Compound; Space group; System; Theory; Remark; Result
Mg2SiSe6S; -; 2D slab; PBE; doubtful; EA 4.63 eV
calcium gold nickel phosphide CaAuNiP2; I-4m2; -; BLYP; -; cell volume per atom 18.0 A^3/atom
barium strontium hafnium oxide BaSrHf2O6; P4/mmm; biaxially strained by -1% in the (100) plane; PBEsol; -; m_e* 0.45 m_0
Nb-Mo-Co compound Nb3Mo3Co7; R3m; uniaxially strained by +2% along [0001]; PBE; -; cell volume per atom 13.3 A^3/atom
tantalum niobium nitride TaNbN2; P3m1; -; r2SCAN; -; formation enthalpy -0.90 eV per atom
titanium niobium vanadium nitride Ti2NbVN4; Pmmm; -; PBEsol; -; cell volume per atom 9.4 A^3/atom
indium gallium aluminum nitride In2GaAlN4; P3m1; at a pressure of 9 GPa; GW (G0W0 from PBE); -; computed min. direct gap 1.388 eV
CdO; F-43m; -0.75% biaxial strain in the (001) plane; LDA; -; min. optical phonon freq. at Γ (imag. as negative) 351.4 cm⁻¹
niobium telluride NbTe4; P4/mcc; -; PBE; without LO-TO splitting; highest Γ-point phonon frequency 217 cm⁻¹
potassium cadmium chloride KCdCl3; Pm-3m; -; LAK; -; computed min. direct gap 3.612 eV
Al4PAs3; Amm2; -; SevenNet-0 (machine-learned potential); -; cell volume per atom 22.8 A^3/atom
iron gallium telluride FeGa2Te4; P-42m; -; PBEsol; -; cell volume per atom 29.1 A^3/atom